Simulation summary

Task: estimate the rSCAN result for Ga3Pt2 (space group P-3m1, No. 164).
Answer: energy of formation -0.64 eV per atom

Q: What does LDA give for GeSn5C2 (space group P3m1, No. 156)?
A: The energy of formation is 0.66 eV per atom.

Q: What does HSE06 give for MoTa2NbC4 (space group Pmmm) (remark: doubtful: it includes the strain energy of another functional's geometry)?
A: The energy of formation is -0.50 eV per atom.

Q: What does HSE06 give for Ca2ZnF6 (space group P-3m1)?
A: The energy of formation is -3.39 eV per atom.

Task: estimate the MACE-MPA-0 (machine-learned potential) result for Li2Sc2STe3 (space group C2).
Answer: energy of formation -1.17 eV per atom

Task: estimate the RPA@r2SCAN result for Cu3Ti (space group Fm-3m, No. 225).
Answer: energy of formation -0.05 eV per atom

Q: What does LDA give for AlInSi2O7 (space group C2, No. 5) (remark: doubtful: it includes the strain energy of another functional's geometry)?
A: The energy of formation is -2.94 eV per atom.

Q: What does LDA give for ScInAl2N4 (space group R-3m, No. 166)?
A: The energy of formation is -1.30 eV per atom.